Computed values

At the r2SCAN+rVV10 level, a gain peak (mostly the antisymmetric C-H stretch of CH3 bonded to Si) in the infrared difference spectrum (after less before, reacting groups only, field normal to the surface, 20 cm-1 line width) of the step SiH3CH3(g) → SiH2CH3* + H* (at neighbouring atoms of two dimers in one row (bare Si and bare Ge)) on silicon (001) (clean, 2x1 reconstruction) (simulation cell of 2.4 nm²) (remark: not checked against measurements; this method's intensities are noisy on Si and Ge, and weak ones by twofold or more; the product may have lower forms) shows a per-cell gain in infrared absorption intensity, given as that of one equally tall line of 3.0 km/mol.